Computed values

HSE06 run on HfPt₉Zn₂ [#123] finished: DOS near E_F (about ±0.4 eV) = 0.528 states/eV per atom
LDA run on Zr4Sn [Imma] finished: DOS near E_F (about ±0.4 eV) = 1.180 states/eV per atom
MS-PBEl run on Ir2RhGa6 [P-3m1] finished: DOS near E_F (about ±0.4 eV) = 0.414 states/eV per atom
HSE06 run on Y7Pd2Se2 [Imm2] finished: DOS near E_F (about ±0.4 eV) = 0.655 states/eV per atom
PBEsol run on Ce₅Si₃ [#140] finished: DOS near E_F (about ±0.4 eV) = 3.271 states/eV per atom, spin polarization near the Fermi level = 34.93 %, maximum site-projected spin moment = 0.571 Bohr magnetons
r²SCAN run on Ni₃B [#121] finished: DOS near E_F (about ±0.4 eV) = 0.796 states/eV per atom
rVV10 run on Co₂AlSi₂ [#164] finished: DOS near E_F (about ±0.4 eV) = 0.351 states/eV per atom
HSE06 run on SrAuZnGa₂ [#119], neutral Hᵢ, supercell size: 25 atoms finished: DOS near E_F (about ±0.4 eV) = 0.341 states/eV per atom
HISS run on Nb₃Ru₅B₂ [#127], neutral Oᵢ, supercell size: 40 atoms finished: DOS near E_F (about ±0.4 eV) = 0.146 states/eV per atom
PBEsol run on Y₂Ge₃ [#12] finished: DOS near E_F (about ±0.4 eV) = 0.363 states/eV per atom
LDA run on Mg₆CuGa [#38], Mn_Mg (site 2 of 4), 1/24 substitution finished: DOS near E_F (about ±0.4 eV) = 0.375 states/eV per atom, spin polarization near the Fermi level = -12.15 %, total magnetic moment per cell = 3.356 Bohr magnetons, maximum site-projected spin moment = 3.555 Bohr magnetons
v2-sregTM run on Hf2TiSe2Te4, sheet (remark: doubtful) finished: DOS near E_F (about ±0.4 eV) = 0.261 states/eV per atom
r²SCAN run on FePt2Ni [P4/mmm], Co substituting for Fe, 12.5% Co finished: DOS near E_F (about ±0.4 eV) = 0.636 states/eV per atom, spin polarization near the Fermi level = -54.37 %, total magnetic moment per cell = 38.8 Bohr magnetons, maximum site-projected spin moment = 3.407 Bohr magnetons
vdW-DF run on FeB-type TiSi [#62] finished: DOS near E_F (about ±0.4 eV) = 0.418 states/eV per atom
PBEsol run on Ba₄Ga₂O [#11], neutral Gaᵢ, supercell size: 28 atoms finished: DOS near E_F (about ±0.4 eV) = 0.693 states/eV per atom
MS-PBEl run on NbRu₆Al₅ [#12], Sn_Al (site 3 of 3), 1/10 substitution finished: DOS near E_F (about ±0.4 eV) = 0.581 states/eV per atom